Computed values

compound, space group, theory, result
TiZn2Si, P4/mmm, r2SCAN, resistivity ρ at 300 K 8.2 μΩ·cm
Sc2ZrIn, P4/mmm, LDA, "elastic constant C13 71.69 GPa; elastic constant C33 101.0 GPa; elastic constant C44 75.98 GPa; νH 0.269; speed of sound (longitudinal, polycrystalline) 4.959 km/s; shear sound speed (polycrystalline) 2.789 km/s"